Computed values

According to DFT-LDA, the Sr-Ni-Au-Ag compound SrNiAuAg [R3m] (remark: doubtful: it includes the strain energy of another functional's geometry) has an energy of formation of -0.17 eV per atom.
According to DFT (PBEsol), Sr$_2$SeS$_5$ [P1] has a longitudinal speed of sound in a polycrystal of 3.882 km/s, a transverse speed of sound in a polycrystal of 1.923 km/s and an elastic Debye temperature of 221.7 K.
According to MACE-MPA-0 (machine-learned potential), VGaO$_2$ (vanadium gallium oxide) [R$\bar{3}$m] (remark: doubtful: it relaxed to a cell whose proportions differ from the given one's by over 8%) has a volume of 12.6 Å³ per atom.
At the PET-MAD-S 1.6+D3(BJ) (machine-learned potential) level, K$_2$RbSc$_3$Se$_6$ (potassium rubidium scandium selenide) [Cm] shows an energy of formation of -1.90 eV per atom.
At the SevenNet-0 (machine-learned potential) level, K$_4$H$_3$F [I4/mmm] (remark: without LO-TO splitting) shows a top optical phonon of 608 cm⁻¹.
According to DFT-LDA, TiSnS$_4$ (titanium tin sulfide) [P3m1] ((0001)-plane biaxial strain: -3%) has a volume of 19.2 Å³ per atom.
According to r2SCAN meta-GGA, alpha-germanium(IV) nitride (uniaxial strain ε = +1.2% along [11$\bar{2}$0]) has a volume of 12.5 Å³ per atom.
According to HISS, BAl$_3$N$_3$P [Amm2] has a theoretical band gap of 2.20 eV.
According to r2SCAN meta-GGA, HfZrO4 [I-4m2] has a lattice constant a of 3.996 Å, a lattice constant c of 10.60 Å, a density of 6.550 g/cm³, a mean distance to the nearest neighbour of 2.062 Å, a shortest distance from O to its first shell of neighbours of 2.057 Å and a longest distance from O to its first shell of neighbours of 2.161 Å.
At the DFT (PBEsol) level, zinc blende aluminum nitride ((001)-plane biaxial strain: -1.5%) shows an energy relative to the unstrained cell of 4.280 meV/atom and a mean in-plane stress, positive in tension of -4.375 GPa.
At the MS0 level, Ag$_2$PbBr$_4$ (silver lead bromide) [C2/m] shows a volume of 32.4 Å³ per atom.
According to DFT (PBEsol), VMo3N4 [P-6m2] has a volume of 9.4 Å³ per atom.
According to DFT (PBEsol), CaZn$_2$Ge$_2$ (calcium zinc germanide) [C2/m] (fixed SrZn$_2$Ge$_2$ cell) (remark: doubtful) has a resistivity at 300 K of 55.6 μΩ cm.
At the HSE06 hybrid DFT level, Mg3NBi [Pm-3m] (at 20 GPa) shows a theoretical band gap of 1.62 eV.
According to HISS, In$_3$GaAsPSb$_2$ [Cm] ((001)-plane biaxial strain: -1%) has a volume of 28.4 Å³ per atom.
According to BEEF-vdW, In$_2$HfN$_2$ (indium hafnium nitride) [R$\bar{3}$m] has a lowest optical phonon at the zone centre (negative if imaginary) of 22.58 cm⁻¹.